Simulation summary

RhTi2Si2 [#127], (100) facet, 9.1 Å film | optB86b-vdW | calculated bandgap 0.00 eV
V4InC2As [P-6m2], (11-20) surface, 6.0 Å film | hybrid DFT (HSE06) | calculated bandgap 0.00 eV
Al2Ni4Hf4SbAs [#82] | hybrid DFT (HSE06) | calculated bandgap 0.71 eV
PdMn2Sc3Ge3 [#38], (010) facet, 5.6 Å film | PBEsol+SOC (remark: not the ground state) | calculated bandgap 0.00 eV
NbAlC2 [#166], (11-20) facet, 9.3 Å film | mBEEF | calculated bandgap 0.00 eV
Zn3Hg2SeTe4 [#8] | DFT (PBEsol) | calculated bandgap 0.00 eV
FeZr2Sc, slab cut parallel to the (001) plane, about 8 Å thick (on the ordered crystal's own axes) | hybrid DFT (HSE06) | calculated bandgap 0.00 eV
V5PtC2 [Immm] | hybrid DFT (HSE06) | calculated bandgap 0.00 eV